According to r2SCAN, interstitial H at the Σ3 (111)[1-10] symmetric tilt grain boundary in diamond-cubic Si (charge -1, one solute atom per 1.16 nm²) (remark: not checked against measurements; no finite-size charge correction) has a segregation energy from interstitial solution in bulk silicon to the energetically most favourable site (negative if bound) of -0.19 eV.